Computed values

| formula | case | theory | displacement of La from the lattice site [Å] |
|---|---|---|---|
| 4H-CSi | lanthanum on the carbon site, 4H, hexagonal C site, q=+2, 1 unpaired e⁻, La displaced from the lattice site | r²SCAN | 0.65 |